At the AM05 level, Fe$_{3}$Co$_{2}$Ni [C2/m, No. 12] (9 GPa) shows a N(E) within ~0.2 eV of E$_{F}$ of 1.341 states/eV per atom, a spin polarisation near the Fermi level of 6.33 % and a maximum site-projected spin moment of 2.276 Bohr magnetons.